According to DFT (r2SCAN), diffusion of P along the Σ3 (111) symmetric tilt grain boundary with a [1-10] tilt axis in bcc Mo (remark: this method missed its lab check) has a ΔE for moving the solute from its most stable bulk Mo site to the segregation site (negative = downhill) of -1.82 eV.